First-principles data

Crystal & Symmetry & Case & Theory & Remark & E_form [eV/atom] \\
\hline
ZnCd2SSe2 & Imm2 & - & PET-OMat-S (machine-learned potential) & - & -0.7 \\
TaWMoP3 & P-6 & - & DFT-PBEsol & - & -0.8 \\
WMoS3Se & P3m1 & - & r2SCAN+rVV10 & - & -0.9 \\
HfSnSe2Te2 & - & sheet & DFT-PBE & - & -0.6 \\
CoFeCTe & Pmn2_1 & - & revPBE & doubtful: it includes the strain energy of another functional's geometry & 0.6 \\
TaMoC2 & P4/mmm & - & DFT-r2SCAN & - & -0.3 \\
W2Mo2Se3Te5 & P3m1 & - & DFT (LDA) & doubtful: it includes the strain energy of another functional's geometry & -0.3 \\
Mo3WSe8 & Pmm2 & - & SCAN & doubtful: it includes the strain energy of another functional's geometry & -0.6 \\
SnGe5N8 & R-3m & - & DFT (LDA) & doubtful: it includes the strain energy of another functional's geometry & -0.2 \\
Li3InN2 & I4_1/amd & - & DFT-PBEsol & - & -0.2 \\
CaIr2As2 & I4/mmm & - & DFT-PBEsol & - & -0.5 \\
SnGeSe2 & R3m & - & PET-OMAD-S (machine-learned potential) & - & -0.3 \\